Simulation summary

scalar-relativistic MP2 predicts that an isolated neutral Sc–Y atom pair (zero of energy at infinitely separated atoms, lowest electronic state obtained) (remark: not checked against measurements) has an interatomic potential energy U(r) at r = 1.5 Å of 15.88 eV, an interatomic potential energy U(r) at r = 1.6 Å of 10.17 eV, an interatomic potential energy U(r) at r = 1.8 Å of 3.428 eV, an interatomic potential energy U(r) at r = 2 Å of 0.655 eV and an interatomic potential energy U(r) at r = 2.2 Å of -0.269 eV.

r²SCAN+rVV10 gives a free-standing (100)-oriented anatase TiO2 film (I41/amd, 8 cation layers thick) (2 by 1 cell, each surface having taken up 7 HF for every 72 Å²) (remark: not checked against measurements) a mean Bader charge of F bound to no cations (at the surface) of -0.77 e, a bond length averaged over surface fluorine atoms attached to 1 cation of 1.83 Å, an average net Bader charge of F with 1 cation neighbor at the surface of -0.67 e, an avg. bond length of surface F (CN = 2) of 2.00 Å, an average Bader charge on surface F atoms bonded to 2 cations of -0.72 e and an average Bader charge q of non-cation-bound FH at the surface of -0.02 e.

RPBE//rev-vdW-DF2 predicts that the reaction NiCl2* → NiCl* + Cl* on Ni-terminated δ-Ni2Si(100) (axes b < a < c) (remark: this method puts whole depositions too far uphill) has a reaction energy with each species adsorbed separately of -0.12 eV.

transition-state theory on rev-vdW-DF2//r²SCAN+rVV10 gives the reaction Si-H* + SiH3Me → Si-SiH2Me* + H2 (SiH3Me = methylsilane) on Si0.5Ge0.5(100)-(2×1) slab with one H adsorbed on each atom of the surface dimers (in-plane cell area 1.22 nm², pressure of the gas 10 Pa) (remark: this method missed its lab check on sticking probabilities; one random arrangement of the alloy; other bonds change too; with estimated vibrations) a log10 of the first-order rate constant for reaction of the adsorbed species, in s⁻¹, at 250 °C of -7.3.